amorphous InGaZnO4 of low density (5.24 g/cm³), O atom (bonded to 3 In and 1 Ga; 3.04 Å from the defect) (the higher in coupling of 2 such) at an O vacancy holding one H (charge +1; as H on metal; the missing O was bonded to 2 Ga and 1 Zn; nearest metals Ga at 1.8 Å, Ga at 2.1 Å, Zn at 2.7 Å, In at 3.6 Å and In at 3.9 Å) by HSE06 on r²SCAN geometries (remark: such values missed their lab check; a learned potential made the glass) → NQCC C_Q for ¹⁷O 2.73 MHz